Calculated properties

Task: estimate the DD-PBE0 on HSE06 geometries result for an Os_Zn center in wurtzite zinc oxide (charge +3, spin 1/2, about Cs symmetry).
Answer: total spin-up minus spin-down population of the O atoms 0.28 electrons, total spin-up minus spin-down population of the Os atoms 0.69 electrons and total spin-up minus spin-down population of the Zn atoms 0.03 electrons